According to LDA, the point defect V_Bi⁰ in AgBiS₂ (silver bismuth sulfide) (R-3m, #166) (cell size N_atoms = 28) has a calculated widest DOS gap near the Fermi level E_F of 0.661 eV and a calculated energy of the lowest unoccupied state relative to the highest occupied state of 0.000 eV. As measured, undoped AgBiS2 (phase not stated) has a band gap of 0.9 eV (reflectivity).
At the HSE06@PBE level, CuAu-I InAlAs₂ shows a calculated widest DOS gap near the Fermi level E_F of 1.378 eV and a calculated energy of the lowest unoccupied state relative to the highest occupied state of 1.378 eV.
According to PBEsol, the point defect V_O⁰ (5-fold site) in YAlO₃ (yttrium orthoaluminate) (Imma, #74) (cell size N_atoms = 40) has a calculated widest DOS gap near the Fermi level E_F of 2.594 eV and a calculated energy of the lowest unoccupied state relative to the highest occupied state of 1.732 eV.
At the HSE06 level, the point defect Nb_Ta (6-fold site) in MgTiTa₂O₈ (P2, #3) (1/4 substitution) shows a calculated widest DOS gap near the Fermi level E_F of 4.298 eV and a calculated energy of the lowest unoccupied state relative to the highest occupied state of 4.298 eV.